First-principles data

Task: estimate the PET-MAD-S 1.6+D3(BJ) (machine-learned potential) result for ordered GaSe0.5S0.5 in P-6m2.
Answer: volume 22.8 Å³/atom

Q: What does LDA (VWN) give for Ta2Cu in P4/mmm?
A: The calculated band gap is 0.00 eV.

Q: What does DFT-PBE give for WSr2O5 in Pnma?
A: The d_max from O to its first coordination shell is 2.076 Å.

Q: What does DFT-PBEsol give for Ba3P6N8O6 in P-3 (+4.5% shear strain between [1-100] and [11-20])?
A: The ΔE vs. the undeformed cell is 6.213 meV atom⁻¹ and the shear stress is 3.408 GPa.